DFT results

| formula | symmetry | functional | remark | energy per atom referenced to the Imma structure [meV/atom] |
|---|---|---|---|---|
| Mg2SnO4 | Pbam | DFT-LDA | doubtful: it includes the strain energy of another functional's geometry | 24.56 |
| WMo | Cmmm | EAM (force field) | - | -4.09 |
| rhombohedral barium stannate (BaSnO₃) | R3̄c, no. 167 | r2SCAN meta-GGA | doubtful: it includes the strain energy of another functional's geometry | 0.01 |
| tetragonal strontium zirconate | I4/mcm, no. 140 | rigid-ion Morse (force field) | - | 1.70 |
| cubic cadmium stannate (Cd₂SnO₄) | Fd3̄m, no. 227 | PBE+D3(BJ) | doubtful: it includes the strain energy of another functional's geometry | 83.73 |